DFT results

Compound & Space group & Theory & Result \\
\hline
BaSrMgRh & R3m, rhombohedral & r2SCAN+rVV10 & g(E$_F$) 0.66 per eV per atom \\
Na$_2$ScCrS$_4$ & P2/m, monoclinic & r2SCAN & electric field gradient V$_{zz}$ at Sc 0.68 ×10²¹ V/m²; asymmetry parameter η of the Sc EFG tensor 0.86; absolute value of eQV_zz/h at the scandium nucleus 3.63 MHz; highest-frequency Sc NQR line 0.716 MHz; electric field gradient V$_{zz}$ at Cr 0.75 ×10²¹ V/m²; asymmetry parameter η of the Cr EFG tensor 0.41 \\
LiCuScF$_6$ & P4$_2$nm, tetragonal & HSE06 & calculated smallest direct band-gap energy E$_g$,dir 4.55 eV \\
Rh$_4$Zn$_2$SnGe & P4/mmm, tetragonal & r2SCAN & mean atoms-in-molecules (AIM) basin volume for Rh 16.3 Å³; mean atoms-in-molecules (AIM) basin volume for Zn 10.5 Å³; mean atoms-in-molecules (AIM) basin volume for Sn 14.9 Å³; mean atoms-in-molecules (AIM) basin volume for Ge 12.4 Å³ \\
AgAlTeSe & Cc, monoclinic & r2SCAN+rVV10 & elastic constant C$_{11}$ 82.7 GPa; elastic constant C$_{12}$ 35.9 GPa; elastic constant C$_{13}$ 48.6 GPa; elastic constant C$_{22}$ 83.0 GPa; elastic constant C$_{23}$ 48.5 GPa; elastic constant C$_{33}$ 65.5 GPa \\
Hf$_2$BN & Cmcm, orthorhombic & r2SCAN & mean atoms-in-molecules (AIM) basin volume for Hf 12.7 Å³; mean atoms-in-molecules (AIM) basin volume for B 11.6 Å³; mean atoms-in-molecules (AIM) basin volume for N 12.2 Å³ \\
Y$_2$CrPt$_3$Si$_4$ & P$\bar{4}$m2, tetragonal & r2SCAN & average volume per atom 17.1 A^3/atom \\
Fr2NaAcCl6 & Fm-3m & r2SCAN+rVV10 & ΔE$_f$ -2.51 eV/atom \\